Simulation summary

We ran HSE06 on r2SCAN geometries on an O atom (bonded to 2 In and 2 Zn; 3.22 Å from the defect) at an O vacancy (charge +2; the missing O was bonded to 3 In and 1 Zn; nearest metals In at 2.3 Å, In at 2.3 Å, In at 2.4 Å, Zn at 2.8 Å and Zn at 3.3 Å) in amorphous In-Ga-Zn-O (In:Ga:Zn = 2:1:3) (remark: such values missed their lab check; a learned potential made the glass; the sign means little, as η is near 1) and found that its quadrupole coupling C_Q of ¹⁷O is 1.29 MHz. We ran r²SCAN on an O atom (bonded to 1 In and 2 Ga; 2.89 Å from the defect) at an O vacancy (charge 0; the missing O was bonded to 2 Ga; nearest metals Ga at 1.6 Å, Ga at 1.7 Å, Ga at 2.6 Å, In at 3.3 Å and In at 3.5 Å) in indium gallium oxide (amorphous, 1 In per 2 Ga) (remark: such values missed their lab check; a learned potential made the glass) and found that its quadrupole coupling C_Q of ¹⁷O is 5.11 MHz and its field-gradient asymmetry η is 0.47. We ran r²SCAN on an O atom (bonded to 1 In and 2 Ga; 3.47 Å from the defect) at interstitial H (charge -1; as a hydroxyl; nearest metals In at 2.5 Å, Zn at 2.7 Å, Zn at 2.7 Å, In at 3.6 Å and Ga at 3.6 Å) in low-density a-InGaZnO4 (ρ = 4.75 g/cm³) (remark: such values missed their lab check; a learned potential made the glass; metals trap two of the electrons, and in HSE06 such forms are almost never as stable as charge +1) and found that its quadrupole coupling C_Q of ¹⁷O is 5.91 MHz and its field-gradient asymmetry η is 0.36. When an O atom (bonded to 4 In; 3.53 Å from the defect) at an O vacancy (charge +2; the missing O was bonded to 3 In; nearest metals In at 2.0 Å, In at 2.0 Å, In at 2.2 Å, In at 3.4 Å and In at 3.4 Å) in indium zinc oxide (amorphous, 2 In per 1 Zn) is calculated with HSE06 on r2SCAN geometries (remark: such values missed their lab check; a learned potential made the glass; the sign means little, as η is near 1), the quadrupole coupling C_Q of ¹⁷O is 1.96 MHz. When an O atom (neighbours Ga at 1.84 Å (which has 3 O), Ga at 2.11 Å (4 O), Ga at 2.16 Å (6 O), Ga at 2.19 Å (5 O); 2.23 Å from the defect) at an O vacancy holding one H (charge -1; as H on metal; the missing O was bonded to 1 In and 3 Ga; nearest metals Ga at 1.8 Å, Ga at 2.0 Å, In at 2.5 Å, Ga at 2.5 Å and Ga at 3.1 Å) in amorphous In-Ga-Zn-O (In:Ga:Zn = 1:4:1) is calculated with LAK on r2SCAN geometries (remark: such values missed their lab check; a learned potential made the glass; metals trap two of the electrons, and in HSE06 such forms are almost never as stable as charge +1; the sign means little, as η is near 1), the quadrupole coupling C_Q of ¹⁷O is -2.23 MHz and the field-gradient asymmetry η is 0.86. We ran LAK on r2SCAN geometries on an O atom (bonded to 4 Zn at 1.92 to 2.12 Å) in gallium zinc oxide (amorphous, 1 Ga per 5 Zn) (defect-free, quenched sample 5) (remark: such values missed their lab check; a learned potential made the glass) and found that its quadrupole coupling C_Q of ¹⁷O is -1.81 MHz. When an O atom (bonded to 1 In and 2 Ga at 1.81 to 2.09 Å) in amorphous In-Ga-Zn-O (In:Ga:Zn = 3:2:1) (defect-free, quenched sample 4) is calculated with LAK on r2SCAN geometries (remark: such values missed their lab check; a learned potential made the glass), the quadrupole coupling C_Q of ¹⁷O is 6.06 MHz. We ran r²SCAN on an O atom (bonded to 1 In and 2 Ga; 2.59 Å from the defect) at an O vacancy holding two H (charge 0; as two H on metals; the missing O was bonded to 1 In and 2 Ga; nearest metals Ga at 1.6 Å, Ga at 2.1 Å, In at 2.4 Å, Ga at 3.2 Å and Ga at 3.6 Å) in indium gallium oxide (amorphous, 1 In per 5 Ga) (remark: such values missed their lab check; a learned potential made the glass) and found that its quadrupole coupling C_Q of ¹⁷O is 4.35 MHz and its field-gradient asymmetry η is 0.42. We ran r2SCAN with semicore states on an O atom (bonded to 3 Ga at 1.86 to 1.87 Å) in gallium zinc oxide (amorphous, 2 Ga per 1 Zn) (defect-free, quenched sample 3) (remark: such values missed their lab check; a learned potential made the glass) and found that its quadrupole coupling C_Q of ¹⁷O is 5.00 MHz. We ran LAK on r2SCAN geometries on an O atom (bonded to 2 Ga and 1 Zn; 3.66 Å from the defect) at an O vacancy holding two H (charge +2; as one H on metal and a hydroxyl; the missing O was bonded to 2 Ga and 2 Zn; nearest metals Zn at 1.5 Å, Ga at 1.9 Å, Zn at 2.2 Å, Ga at 2.3 Å and Ga at 3.3 Å) in amorphous In-Ga-Zn-O (In:Ga:Zn = 1:3:2) (remark: such values missed their lab check; a learned potential made the glass) and found that its quadrupole coupling C_Q of ¹⁷O is 4.37 MHz. We ran HSE06 on r2SCAN geometries on an O atom (bonded to 4 Zn; 2.56 Å from the defect) at an O vacancy holding two H (charge +2; as one H on metal and a hydroxyl; the missing O was bonded to 4 Zn; nearest metals Zn at 1.8 Å, Zn at 1.9 Å, Zn at 2.1 Å, Zn at 2.4 Å and Zn at 3.4 Å) in gallium zinc oxide (amorphous, 1 Ga per 2 Zn) (remark: such values missed their lab check; a learned potential made the glass; the sign means little, as η is near 1) and found that its quadrupole coupling C_Q of ¹⁷O is 2.06 MHz. We ran LAK on r2SCAN geometries on an O atom (bonded to 1 In and 3 Zn; 3.17 Å from the defect) at interstitial H (charge +1; as a hydroxyl; nearest metals Zn at 2.3 Å, Zn at 2.5 Å, Zn at 2.5 Å, In at 2.6 Å and Zn at 2.7 Å) in amorphous In-Zn oxide (In:Zn = 1:2) (remark: such values missed their lab check; a learned potential made the glass) and found that its quadrupole coupling C_Q of ¹⁷O is -2.24 MHz. When an O atom (bonded to 3 In; to 4 In without the defect; 3.98 Å from the defect) at interstitial H (charge -1; as a hydroxyl; nearest metals In at 2.6 Å, In at 2.7 Å, In at 2.7 Å, In at 3.0 Å and In at 3.1 Å) in indium zinc oxide (amorphous, 5 In per 1 Zn) is calculated with LAK on r2SCAN geometries (remark: such values missed their lab check; a learned potential made the glass; it may ionize in a larger cell; metals trap two of the electrons, and in HSE06 such forms are almost never as stable as charge +1; includes a lasting rearrangement of the glass), the quadrupole coupling C_Q of ¹⁷O is -2.56 MHz. When an O atom (bonded to 3 Ga; 3.57 Å from the defect) at an O vacancy (charge 0; the missing O was bonded to 1 In, 1 Ga and 2 Zn; nearest metals Zn at 1.6 Å, Zn at 1.7 Å, In at 2.2 Å, Ga at 2.4 Å and Zn at 2.8 Å) in amorphous In-Ga-Zn oxide (In:Ga:Zn = 1:3:6) is calculated with HSE06 on r2SCAN geometries (remark: such values missed their lab check; a learned potential made the glass), the quadrupole coupling C_Q of ¹⁷O is 4.65 MHz. When an O atom (bonded to 2 Ga and 1 Zn at 1.83 to 2.05 Å) in amorphous In-Ga-Zn-O (In:Ga:Zn = 2:3:1) (defect-free, quenched sample 8) is calculated with r2SCAN with semicore states (remark: such values missed their lab check; a learned potential made the glass), the quadrupole coupling C_Q of ¹⁷O is 4.25 MHz. We ran HSE06 on r2SCAN geometries on an O atom (bonded to 3 In; to 4 In without the defect; 3.99 Å from the defect) at interstitial H (charge -1; as a hydroxyl; nearest metals In at 2.5 Å, In at 2.5 Å, In at 2.6 Å, In at 2.8 Å and In at 3.2 Å) in amorphous In-Ga oxide (In:Ga = 3:1) (remark: such values missed their lab check; a learned potential made the glass; metals trap two of the electrons, and in HSE06 such forms are almost never as stable as charge +1; includes a lasting rearrangement of the glass) and found that its quadrupole coupling C_Q of ¹⁷O is -2.25 MHz. When an O atom (bonded to 4 In; 2.41 Å from the defect) at interstitial H (charge +1; as a hydroxyl; nearest metals Ga at 2.2 Å, Ga at 2.5 Å, In at 2.7 Å, In at 2.8 Å and Ga at 2.8 Å) in indium gallium oxide (amorphous, 2 In per 1 Ga) is calculated with r²SCAN (remark: such values missed their lab check; a learned potential made the glass), the quadrupole coupling C_Q of ¹⁷O is 2.61 MHz and the field-gradient asymmetry η is 0.43. When an O atom (bonded to 1 In and 3 Zn; 3.42 Å from the defect) at interstitial H (charge +1; as a hydroxyl; nearest metals Zn at 2.3 Å, Zn at 2.4 Å, Zn at 2.5 Å, Zn at 2.5 Å and Zn at 2.8 Å) in indium zinc oxide (amorphous, 1 In per 5 Zn) is calculated with r²SCAN (remark: such values missed their lab check; a learned potential made the glass), the quadrupole coupling C_Q of ¹⁷O is 2.35 MHz and the field-gradient asymmetry η is 0.60. We ran HSE06 on r2SCAN geometries on an O atom (bonded to 3 In and 1 Ga; 3.26 Å from the defect) at interstitial H (charge +1; as a hydroxyl; nearest metals In at 2.6 Å, In at 2.6 Å, In at 2.7 Å, In at 2.7 Å and In at 2.8 Å) in amorphous In-Ga-Zn-O (In:Ga:Zn = 5:1:3) (remark: such values missed their lab check; a learned potential made the glass) and found that its quadrupole coupling C_Q of ¹⁷O is -2.46 MHz. We ran r²SCAN on an O atom (bonded to 2 Ga and 1 Zn; 3.95 Å from the defect) at an O vacancy (charge +2; the missing O was bonded to 2 Ga and 2 Zn; nearest metals Ga at 2.2 Å, Ga at 2.4 Å, Zn at 2.5 Å, Zn at 2.8 Å and Ga at 3.4 Å) in gallium zinc oxide (amorphous, 5 Ga per 1 Zn) (remark: such values missed their lab check; a learned potential made the glass) and found that its quadrupole coupling C_Q of ¹⁷O is 5.23 MHz and its field-gradient asymmetry η is 0.29. We ran r²SCAN on an O atom (bonded to 1 In, 1 Ga and 1 Zn; 3.85 Å from the defect) at interstitial H (charge +1; as a hydroxyl; nearest metals In at 2.6 Å, Zn at 2.7 Å, In at 2.8 Å, Zn at 2.9 Å and In at 3.0 Å) in amorphous In-Ga-Zn oxide (In:Ga:Zn = 1:2:1) (remark: such values missed their lab check; a learned potential made the glass) and found that its quadrupole coupling C_Q of ¹⁷O is 4.57 MHz and its field-gradient asymmetry η is 0.41. When an O atom (bonded to 2 In and 1 Ga; 3.01 Å from the defect) at an O vacancy holding one H (charge +1; as H on metal; the missing O was bonded to 3 In and 1 Zn; nearest metals In at 2.2 Å, In at 2.3 Å, Zn at 2.5 Å, In at 2.6 Å and Ga at 3.3 Å) in amorphous In-Ga-Zn oxide (In:Ga:Zn = 4:1:1) is calculated with HSE06 on r2SCAN geometries (remark: such values missed their lab check; a learned potential made the glass), the quadrupole coupling C_Q of ¹⁷O is 5.05 MHz. We ran LAK on r2SCAN geometries on an O atom (bonded to 3 In and 1 Zn; to 3 In without the defect; 3.63 Å from the defect) at interstitial H (charge -1; as a hydroxyl; nearest metals In at 2.5 Å, In at 2.7 Å, In at 2.8 Å, Ga at 2.8 Å and Ga at 2.9 Å) in amorphous In-Ga-Zn-O (In:Ga:Zn = 10:1:1) (remark: such values missed their lab check; a learned potential made the glass; it may ionize in a larger cell; metals trap two of the electrons, and in HSE06 such forms are almost never as stable as charge +1) and found that its quadrupole coupling C_Q of ¹⁷O is 3.51 MHz. We ran HSE06 on r2SCAN geometries on an O atom (bonded to 3 In and 1 Zn; 3.72 Å from the defect) at an O vacancy (charge 0; the missing O was bonded to 1 In and 3 Zn; nearest metals In at 1.7 Å, Zn at 1.8 Å, Zn at 2.1 Å, Zn at 2.5 Å and In at 3.3 Å) in indium zinc oxide (amorphous, 1 In per 3 Zn) (remark: such values missed their lab check; a learned potential made the glass; it may ionize in a larger cell) and found that its quadrupole coupling C_Q of ¹⁷O is -2.54 MHz. When an O atom (bonded to 1 In, 1 Ga and 2 Zn; 3.31 Å from the defect) at an O vacancy with one H 3.5 Å away (charge -1; as H on metal; the missing O was bonded to 2 In and 1 Zn; the metals nearest to the vacant site are In at 1.6 Å, Zn at 1.7 Å, Zn at 1.8 Å, In at 3.6 Å and Zn at 4.0 Å) in amorphous In-Ga-Zn-O (In:Ga:Zn = 2:1:2) is calculated with r²SCAN (remark: such values missed their lab check; a learned potential made the glass; metals trap two of the electrons, and in HSE06 such forms are almost never as stable as charge +1), the quadrupole coupling C_Q of ¹⁷O is 2.40 MHz and the field-gradient asymmetry η is 0.48. When an O atom (bonded to 3 Ga at 1.86 to 1.96 Å) in a-Ga2O3 (defect-free, quenched sample 7) is calculated with LAK on r2SCAN geometries (remark: such values missed their lab check; a learned potential made the glass), the quadrupole coupling C_Q of ¹⁷O is 4.79 MHz. When an O atom (bonded to 4 Zn; 3.69 Å from the defect) at interstitial H (charge -1; as a hydroxyl; nearest metals In at 2.6 Å, Zn at 2.6 Å, In at 2.6 Å, In at 2.9 Å and Zn at 2.9 Å) in amorphous In-Zn oxide (In:Zn = 1:1) is calculated with r²SCAN (remark: such values missed their lab check; a learned potential made the glass; metals trap two of the electrons, and in HSE06 such forms are almost never as stable as charge +1; includes a lasting rearrangement of the glass), the quadrupole coupling C_Q of ¹⁷O is -2.87 MHz and the field-gradient asymmetry η is 0.23.